DFT results

| Compound | Symmetry | Method | V/N [A^3/atom] |
|---|---|---|---|
| Pd6CuAg2 | Fmmm | r2SCAN | 15 |
| Ba2Pt7Al12 | P-6 | r2SCAN | 18 |